Simulation summary

compound	space group	case	theory	remark	result
Ni3Ta2Zn (10-10) surface	P63/mmc	12.6 Å film	hybrid DFT (HSE06)	-	work function 4.34 eV
O4RuZn (001) surface	P2/c	10.0 Å film	DFT-PBEsol	-	density of states within about 0.2 eV of the Fermi level 0.632 states/eV per atom
SrZn2 (10-10) surface	P63/mmc	10.0 Å film	DFT-PBEsol	-	density of states within about 0.2 eV of the Fermi level 0.653 states/eV per atom
SrLa2Ir6Si6	Fmmm	-	N12	doubtful: it includes the strain energy of another functional's geometry	energy of mixing from SrIr2Si2 and LaIr2Si2 in the I4/mmm structure -0.069 meV/atom
ordered HfTe0.5Se2.5	Pm	-	rVV10	-	formation energy -0.90 eV per atom
ZrSn2S2Se4	Cm	sheet, 1 layer	HSE12s	-	theoretical smallest direct gap 1.758 eV
PbO2	Pnma	Ir substituting for Pb, 1 in 8	OFR2	doubtful: it includes the strain energy of another functional's geometry	substitution energy 0.28 eV
CaO6Sr5	C2/m	-	hybrid DFT (HSE06)	-	volume 16.6 Å³ per atom
CuNi8	I4/mmm	-	EAM (force field)	-	volume 11.0 Å³ per atom
CoLa6Zn2	P-62m	Cu-for-Zn substitution (CuZn), 1 in 6	WC	doubtful: it includes the strain energy of another functional's geometry	substitution energy 0.49 eV
Se4Ti5 (110) surface	I4/m	6.8 Å film	DFT-PBEsol	-	density of states within about 0.2 eV of the Fermi level 0.531 states/eV per atom
Al2CuSc3	P4/mmm	-	DFT-PBEsol	-	density of states within about 0.4 eV of the Fermi level 0.696 states/eV per atom; shear modulus (Hill average) 46.14 GPa; Young's modulus (Hill average) 117.4 GPa; elastic constant C11 128.2 GPa; elastic constant C12 53.69 GPa; elastic constant C13 76.22 GPa
BRu6Sc2	Fm-3m	-	LAK	-	density of states within about 0.4 eV of the Fermi level 1.154 states/eV per atom
Nb3Te8V	-	two-dimensional (2D) nanosheet	DFT (r2SCAN)	not the ground state	lattice constant a 7.429 Å; height between the outermost atoms 3.629 Å
BeHSbSr	P3m1	Bi-for-Sb substitution (BiSb), 1 in 9	DFT (r2SCAN)	-	substitution energy 0.58 eV
Ni2Pt (100) surface	C2/m	3.9 Å film	DFT-PBEsol	-	density of states within about 0.2 eV of the Fermi level 1.679 states/eV per atom; spin polarisation near the Fermi level -79.30 %; largest spin moment on one atom 0.945 μB
Rh8Ti	-	(110) slab, about 11 Å thick ({100} on the underlying cubic axes), with Ru for the outermost Rh	vdW-DF2	-	work function 4.78 eV
GaHgITe	P3m1	two-dimensional (2D) nanosheet, 3 layers	mBEEF	doubtful	ionization energy 4.52 eV
AsP3	R3m	-	BEEF-vdW	-	density of states within about 0.4 eV of the Fermi level 0.183 states/eV per atom
Mo2V3W3 (010) surface	Immm	10.9 Å film	vdW-DF3-opt2	-	work function 4.92 eV
NaCr5Se8	C2/m	neutral Se vacancy (site 1 of 4), 28-atom cell, from the pure elements	DFT (LDA)	doubtful: it includes the strain energy of another functional's geometry	formation energy 2.70 eV
C2MoTi (10-10) surface	R-3m	4.4 Å film	N12-SX	-	theoretical band gap 0.00 eV
Au2Si2Yb (100) surface	I4/mmm	10.6 Å film	DFT-PBEsol	doubtful	density of states within about 0.2 eV of the Fermi level 1.592 states/eV per atom
Nb3Sb2Te5	I-43m	Sn-for-Sb substitution (SnSb), 1 in 8	DFT-PBEsol	doubtful	net spin moment of the cell 0.123 μB; largest spin moment on one atom 0.017 μB